DFT results

acid dissociation [Y(NO$_{3}$)(H$_{2}$O)$_{7}$]²⁺ ⇌ [Y(NO$_{3}$)(OH)(H$_{2}$O)$_{5}$]⁺ + H$_{2}$O + H⁺ in water, ligand, in any protonation state: nitrate | PBE0-D3(BJ)/SMD//B3LYP-D4 with no outer waters and a literature proton hydration energy (remark: the same calculation in ωB97M-V/SMD missed its lab check; the method's mean absolute error on like measurements is 4.1 log units) | pKa at 25 °C 6.5
[Pt(C$_{3}$H$_{4}$N$_{2}$)(H$_{2}$O)$_{3}$]²⁺(aq) ⇌ [Pt(C$_{3}$H$_{4}$N$_{2}$)(OH)(H$_{2}$O)$_{2}$]⁺(aq) + H⁺(aq), ligand, in any protonation state: imidazole | r2SCAN-D4/SMD//B3LYP-D4 with no outer waters and a literature proton hydration energy (remark: the same calculation in ωB97M-V/SMD missed its lab check; the method's mean absolute error on like measurements is 4.0 log units) | pKa at 25 °C -2.2
dissociation of [Co(C$_{10}$H$_{13}$N$_{2}$O$_{8}$)(H$_{2}$O)]⁻ into [Co(C$_{10}$H$_{12}$N$_{2}$O$_{8}$)(H$_{2}$O)]²⁻ and H⁺ in water, ligand, in any protonation state: ethylenediaminetetraacetate | PBE0-D3(BJ)/SMD//B3LYP-D4 with no outer waters and a literature proton hydration energy (remark: the same calculation in ωB97M-V/SMD missed its lab check; the method's mean absolute error on like measurements is 4.1 log units) | pKa at 25 °C 5.3
acid ionization [Sc(C$_{6}$H$_{5}$O$_{7}$)(H$_{2}$O)$_{4}$](aq) ⇌ H⁺(aq) + [Sc(C$_{6}$H$_{5}$O$_{7}$)(OH)(H$_{2}$O)$_{3}$]⁻(aq), ligand, in any protonation state: citrate | r2SCAN-D4/SMD//B3LYP-D4 with no outer waters and a literature proton hydration energy (remark: the same calculation in ωB97M-V/SMD missed its lab check; the method's mean absolute error on like measurements is 4.0 log units) | pKa at 25 °C 8.7
[La(C$_{2}$H$_{4}$NO$_{2}$)(H$_{2}$O)$_{8}$]²⁺(aq) ⇌ [La(C$_{2}$H$_{4}$NO$_{2}$)(OH)(H$_{2}$O)$_{7}$]⁺(aq) + H⁺(aq), ligand, in any protonation state: glycinate | ωB97M-V/SMD//B3LYP-D4 with no outer waters and a literature proton hydration energy (remark: this method missed its lab check; the method's mean absolute error on like measurements is 4.1 log units) | pKa at 25 °C 11.6 | standard Gibbs energy of reaction at 25 °C 66.4 kJ/mol
solution-phase equilibrium [Sc(C$_{2}$O$_{4}$)(H$_{2}$O)$_{5}$]⁺ ⇄ [Sc(C$_{2}$O$_{4}$)(OH)(H$_{2}$O)$_{4}$] + H⁺ (solvent: water), ligand, in any protonation state: oxalate | LC-ωPBE-D3(BJ)/SMD//B3LYP-D4 with no outer waters and a literature proton hydration energy (remark: the same calculation in ωB97M-V/SMD missed its lab check; the method's mean absolute error on like measurements is 4.1 log units) | pKa at 25 °C 5.3
the aqueous equilibrium [Ta(C2H3O2)2(OH)3] + H2O ⇌ [TaO(C2H3O2)2(OH)2(H2O)]⁻ + H⁺, ligand, in any protonation state: acetate | ωB97M-V/C-PCM//B3LYP-D4 with no outer waters and a literature proton hydration energy (remark: the same calculation in ωB97M-V/SMD missed its lab check) | pKa at 25 °C 4.3
reaction [Fe(C$_{6}$H$_{4}$O$_{2}$)(H$_{2}$O)$_{4}$](aq) ⇌ [Fe(C$_{6}$H$_{4}$O$_{2}$)(OH)(H$_{2}$O)$_{2}$]⁻(aq) + H$_{2}$O + H⁺(aq), ligand, in any protonation state: catecholate | r2SCAN-D4/SMD//B3LYP-D4 with no outer waters and a literature proton hydration energy (remark: the same calculation in ωB97M-V/SMD missed its lab check; the method's mean absolute error on like measurements is 4.0 log units) | pKa at 25 °C 11.1